- SnPdNiIn (P3m1): DFT (PBEsol) formation energy per atom -0.01 eV atom⁻¹
- β-MnO2 (P4_2/mnm): optB86b-vdW (remark: not the ground state; doubtful: it includes the strain energy of another functional's geometry) formation energy per atom -1.86 eV atom⁻¹ [measured: formation enthalpy -520.9 kJ/mol (pyrolusite, 298 K)]